K₆HCl₃ [P3m1]
functional: DFT-r2SCAN
least plasma energy over polarisations: 0.00 eV
share of sunlight that a flat surface absorbs: 59 %
plasmonic quality −ε1/ε2 at 633 nm: 2.87
reflectance at 633 nm: 35 %
contrast of the reflectance between polarisations at 633 nm: 96 points

Pb₂CaS₃ [P3̄m1]
functional: r2SCAN, of the electrons alone, at long wavelengths
refractive index: 2.892
birefringence: 0.123